Simulation summary

Q: What does r²SCAN give for MgNi2Al [P6_3/mmc]?
A: The crystallographic density Dx is 5.086 g/cm³, the mean nearest-neighbor separation is 2.446 Å, the unit cell dimension a is 4.042 Å, the c-axis lattice parameter is 7.786 Å and the avg. NN distance at the Mg site (8 neighbors) is 2.657 Å.

Q: What does r²SCAN give for Mg2AsH [R-3m]?
A: The crystallographic density Dx is 3.310 g/cm³, the mean nearest-neighbor separation is 2.600 Å, the unit cell dimension a is 4.169 Å, the c-axis lattice parameter is 12.45 Å and the avg. NN distance at the As site (6 neighbors) is 2.671 Å.

Task: estimate the HSE06 result for ordered Cs0.5K0.5HI2 [I422].
Answer: crystallographic density Dx 3.481 g/cm³, mean nearest-neighbor separation 2.407 Å, unit cell dimension a 8.279 Å, c-axis lattice parameter 9.488 Å and mean distance between the I site and its first-shell neighbors 1.908 Å

Task: estimate the r²SCAN result for La3AsO6 [R-3].
Answer: crystallographic density Dx 5.826 g/cm³, mean nearest-neighbor separation 2.257 Å, unit cell dimension a 10.09 Å, c-axis lattice parameter 11.39 Å and average nearest-neighbor distance around As (CN = 6) 2.203 Å